DFT results

formula; case; method; average Bader charge per Hf atom [e]; average Bader charge per O atom [e]
polar orthorhombic (Pca21) HfO2; clamped to the polar phase's (001) plane at +3% biaxial strain, in its own lowest orientation; r2SCAN+rVV10; 2.74; -1.37